crystal	symmetry	case	theory	result
tetragonal intermetallic Hf5Mn4Cu	P4/mmm	-	SOGGA	total magnetic moment per atom 0.3 μ_B/atom
monoclinic Hf2TiSi2 (hafnium titanium silicide)	C2/m	-	PET-OMat-S (machine-learned potential)	bulk elastic modulus 141 GPa
TaNbCo4	P-3m1	P-3m1 order with 62% unlike pairs	MACE-MPA-0 (machine-learned potential)	average volume per atom 13 Å3/atom
rhombohedral Ba3ZnSe4 (barium zinc selenide)	R-3c	-	DFT-r2SCAN	threshold energy for strong absorption (10 per micrometer) 3.377 eV; reflectance (589 nm) 18.52 %; refractive index n (λ = 589 nm) 2.511; imaginary part of the refractive index at 589 nm 0.001; refractive index n (λ = 193 nm) 2.087; imaginary part of the refractive index at 193 nm 1.996